With PBEsol, we obtain for substitutional Cd on the In site (site 4 of 5) in GaIn7As8 (space group No. 8) (Cd doping level: 7.14%) a computed gap between the highest occupied and lowest unoccupied levels of 0.000 eV. Calculations on neutral Y on the Pt site (next to 3 Ga, 1 Pd, 3 Pt and 4 Y) in Ga2PdPt3Y2 (space group No. 156) (32-atom supercell, referenced to the pure elements) with SCAN+rVV10 (remark: doubtful: it includes the strain energy of another functional's geometry) yield a ΔEf of 1.76 eV. Calculations on substitutional vanadium on the Ta site in WTaGe (space group No. 157) (site fraction 1/9) with r2SCAN yield a lattice parameter a of 7.043 Å, a unit-cell edge length c of 3.313 Å, an average bond length at the dopant site (13 nearest neighbors) of 2.899 Å and a volumetric strain based on volume per atom of -0.737 %. With GW (G0W0 from r2SCAN), we obtain for the SrO2 (0 1 0) surface (space group No. 71) (10.9 Å thick film) a computed direct gap Eg,dir of 4.598 eV. With PBEsol, we obtain for substitutional As on the P site (site 4 of 6) in AlGaIn4P6 (space group No. 156) (site fraction 1/18) (remark: doubtful) a computed widest band gap in the vicinity of the Fermi level of 0.667 eV. With PBEsol+D3, we obtain for Zn5HgCdTe7 (space group No. 160) a computed widest band gap in the vicinity of the Fermi level of 0.377 eV and a computed gap between the highest occupied and lowest unoccupied levels of 0.377 eV. With PET-OMat-S (machine-learned potential), we obtain for the InY3S (1 0 0) surface (space group No. 63) (7.8 Å thick film) a surface energy γ of 1.00 J/m². Calculations on the CoLaN3 (0 1 0) surface (space group No. 12) (6.0 Å thick film) with PET-MAD-S 1.6+D3(BJ) (machine-learned potential) yield a surface energy γ of 1.06 J/m². With HSE06@PBE, we obtain for the LuLaO3 (11-20) surface (space group No. 156) (7.5 Å thick film) an ionisation energy of 5.47 eV. With r2SCAN, we obtain for Cu2Pd4Ca3SrGe6 (space group No. 8) an atomic volume of 19.7 A^3/atom. With PBEsol+DMFT, we obtain for Cu substituting for Sn in LiNbO3-type ZnSnO3 (space group R3c) (1 in 8) a largest long-lived d-shell local moment in the paramagnetic state of 0.451 μB and a largest instantaneous d-shell magnetic moment of 0.959 μB. Calculations on substitutional Zr on the Nb site in 2H-NbSe2 (site fraction 1/8) with r2SCAN+D3(BJ) yield a lattice parameter a of 3.489 Å, a unit-cell edge length c of 12.91 Å, an average bond length at the dopant site (6 nearest neighbors) of 2.667 Å and a volumetric strain based on volume per atom of 1.704 %. With PET-OMAD-S (machine-learned potential), we obtain for a neutral Ge vacancy (site 2 of 7) in Sn4Si4CGe7 (space group Pm) (32-atom cell, from the pure elements) a ΔEf of 1.90 eV. Calculations on the (11-20) surface of SrYZn2Ga2 (space group P-3m1) (4.4 Å film) with r2SCAN+SOC yield a work function Φ of 3.44 eV. With r2SCAN+rVV10, we obtain for the NbLaNaKO5 (1 0 0) surface (space group No. 129) (5.8 Å thick film) an ionisation energy of 5.40 eV. Calculations on a neutral O-site vacancy (site 8 of 10) in NbTa3O10 (space group No. 1) (28-atom supercell, referenced to the pure elements) with HSE06 yield a ΔEf of 6.39 eV. Calculations on the (110) surface of Cs2MnCl6 (space group Fm-3m) (14.3 Å film) with WC (remark: doubtful: it includes the strain energy of another functional's geometry) yield a surface energy γ of 0.14 J/m². With PBEsol+DMFT, we obtain for a sheet of V2ZrHfS8 (space group No. 12) (2 monolayers) a largest long-lived d-shell local moment in the paramagnetic state of 0.883 μB, a largest instantaneous d-shell magnetic moment of 1.899 μB and a ratio of the quasiparticle effective mass to the band mass of 1.936. With PBEsol, we obtain for the (110) surface of NpSe (space group Fm-3m) (8.0 Å film) a mean nearest-neighbor separation of 2.820 Å, a vertical distance between the film's topmost and bottommost nuclei of 6.391 Å and a minimum atomic pair distance r_min of 2.780 Å. With HSE06, we obtain for the Al2Ca3Si2 (0 1 0) surface (space group No. 71) (11.1 Å thick film) (remark: doubtful: it includes the strain energy of another functional's geometry) a surface energy γ of 0.97 J/m². With r2SCAN, we obtain for substitutional Rh on the Zn site (site 2 of 2) in 4H-ZnS (space group No. 186) (site fraction 1/16) a cell spin magnetic moment of 3 μB and a maximum atom-resolved spin moment of 1.738 μB. Calculations on the BiSnAg (1 1 0) surface (space group No. 107) (11.9 Å thick film) with PBEsol yield a near-Fermi-level density of states (DOS, window half-width ≈ 0.2 eV) of 0.401 states/eV per atom. With r2SCAN, we obtain for substitutional I on the Te site in Cr5Te4Se4 (space group No. 12) (site fraction 1/8) a near-Fermi-level density of states (DOS, window half-width ≈ 0.4 eV) of 0.257 states/eV per atom, a spin polarisation near the Fermi level of 70.86 %, a cell spin magnetic moment of 29.26 μB and a maximum atom-resolved spin moment of 3.263 μB. Calculations on MoV2S6 (space group No. 12) with rVV10 yield a lowest zone-center optical phonon frequency (negative if imaginary) of -68.87 cm⁻¹.